{"compound": "Zr₃SSe₅", "space_group": "No. 157", "system": "two-dimensional crystal, layer count 1", "method": "HSE06+D3", "computed band gap [eV]": 1.3}
{"compound": "Heusler ZrAu₂In", "system": "neutral hydrogen interstitial (Hᵢ), vs. pure elements, 32 atoms/cell", "method": "HSE06", "remark": "doubtful: it includes the strain energy of another functional's geometry", "E_f [eV]": 1.2}
{"compound": "LiGaAs₂O₇", "space_group": "No. 5", "method": "DD-r2SCANH", "computed max. energy gap near E_F [eV]": 6.806, "computed HOMO-LUMO gap [eV]": 6.806}
{"compound": "BaMgAsH", "space_group": "No. 156", "method": "mBEEF", "V/N [Å^3/atom]": 23}
{"compound": "IrNi₂", "space_group": "No. 139", "method": "PBEsol", "mean density of states in a window of roughly ±0.4 eV centred on E_F [states/eV per atom]": 1.686, "G_VRH [GPa]": 126.3, "VRH-averaged elastic modulus E [GPa]": 328.4, "C11 [GPa]": 457.2, "C12 [GPa]": 177.3, "C13 [GPa]": 225.4}
{"compound": "MnAs₂F₁₂", "system": "neutral fluorine vacancy (VF) (site 2 of 6) in a sheet, 45-atom supercell", "method": "LDA+U", "remark": "doubtful", "EA [eV]": 7.8}
{"compound": "Sr₂AgZn", "space_group": "No. 123", "system": "neutral silver vacancy (VAg), vs. pure elements, 32 atoms/cell", "method": "N12", "remark": "doubtful: it includes the strain energy of another functional's geometry", "E_f [eV]": 0.5}
{"compound": "delafossite copper indium oxide", "space_group": "No. 166", "system": "beryllium replacing indium (BeIn), 1 of 7 replaced", "method": "PBEsol", "highest spin moment of any atom [μ_B]": 0.142}